Simulation summary

r²SCAN run on MnP-type PdGe in Pnma, (011) surface (remark: on (011), next to Ge) finished: final-state energy for H2S dissociation onto adjacent sites (r2SCAN) = -0.92 eV
r²SCAN run on AgAs4Sn2Zn in I-4 finished: E_f = -0.08 eV per atom
GGA-PBEsol run on TeZr2 in P4/nmm finished: magnetization M = 0.00 μ_B/atom
r²SCAN run on Hf2Sn in I4/mmm finished: E_f = -0.33 eV per atom
r²SCAN run on NaO4Pd3 in Pmmm finished: ρ = 7.15 g/cm3, formation energy with respect to competing phases = 12 meV per atom, atomisation energy per atom = 3.97 eV per atom, electronic density of states at the Fermi level N(EF) = 0.24 per eV per atom
r²SCAN run on CuN12Sc7Zr4 in R-3m finished: bulk modulus = 213 GPa
r²SCAN+rVV10 run on Os2TiSn in Fm-3m, (110) surface finished: surface energy σ = 2.65 J/m²
r²SCAN+rVV10 run on CaPdAs in I41md finished: bulk modulus = 85 GPa
the study of doping limits (r²SCAN, against HSE06's band edges) run on InLiPtZr in F-43m finished: p-type doping limit relative to the valence band maximum = -0.34 eV, n-type doping limit below the CBM = 0.38 eV
r²SCAN run on Mn5FeGe3 in P63/mcm finished: E_f = -0.10 eV per atom
r²SCAN+rVV10 run on Li2RhAs in F-43m finished: bulk modulus = 104 GPa
r²SCAN run on AgGa8Li7Te16 in P-4 finished: shear modulus of elasticity = 15 GPa, elastic modulus = 39 GPa
r²SCAN run on Zn13Ga2O16 in I4/mmm, (001) surface finished: surface energy σ = 0.84 J/m²
HSE run on Cu2CdSnSe2S2 in C2 finished: theoretical smallest direct gap = 0.95 eV, ρ = 5.21 g/cm3, formation energy with respect to competing phases = 3 meV per atom
r²SCAN run on Co5Ir in P-3m1 finished: shear modulus of elasticity = 119 GPa, elastic modulus = 306 GPa
r²SCAN run on Al2Hg2Li4S9Si(110) surface in C2 (remark: may be polar) finished: surface energy σ = 0.51 J/m²